First-principles data

We ran hybrid DFT (HSE06) on an O vacancy with added 2 H near the interface of amorphous SiO2 on amorphous InGaZnO4 (model 2) (5.7 Å into the amorphous SiO2 from interface 1) (remark: one site in one model; the passivant doesn't stay bonded at the defect; includes a wider rearrangement of the stack; its depth differs with its charge; not checked against measurements) and found that its binding energy against dissociation into 2 free H atoms (positive = bound), at EF = EV of amorphous InGaZnO4 is 8.52 eV and its energy released on binding 2 free H atoms, for EF at mid-gap of amorphous InGaZnO4 is 5.89 eV.
We ran hybrid DFT (HSE06) on a Ga vacancy with 2 added H near the amorphous Al2O3/amorphous InGa3Zn2O8 interface (2.2 angstroms inside the InGa3Zn2O8 (amorphous) from interface 1) (remark: one site in one model; includes a wider rearrangement of the stack; not checked against measurements) and found that its Eb relative to 2 free H atoms (positive if bound), at fixed charge q = +2 is 9.52 eV, its Eb relative to 2 free H atoms (positive if bound), at fixed charge q = +1 is 8.96 eV, its Eb relative to 2 free H atoms (positive if bound), at fixed charge q = 0 is 7.52 eV, its Eb relative to 2 free H atoms (positive if bound), at fixed charge q = -1 is 8.73 eV and its energy released on binding 2 free H atoms, for EF at mid-gap of amorphous InGa3Zn2O8 is 8.67 eV.
We ran DFT (r2SCAN) on an O vacancy with added 2 H near the interface of amorphous Al2O3 on amorphous InGaZnO4 (2.4 Å into the amorphous InGaZnO4 from interface 1) (remark: one site in one model; a nearby site is lower; a lower state of another sort isn't counted; a lower structure may be missing; not checked against measurements) and found that its Eb relative to 2 free H atoms (positive if bound), at fixed charge q = +2 is 6.25 eV and its binding energy of 2 H relative to free atoms (positive = bound), with the Fermi level at the conduction band minimum of amorphous InGaZnO4 is 6.25 eV.